## a-InGaZnO4 at a low density of 5.24 g/cm³, O atom (bonded to 2 In and 1 Ga at 1.81 to 2.07 Å), defect-free quenched configuration #4
r2SCAN meta-GGA results
remark: such values missed their lab check; a learned potential made the glass
¹⁷O quadrupole coupling C_Q (eQV_zz/h): 5.19 MHz
asymmetry parameter η of the electric field gradient tensor: 0.22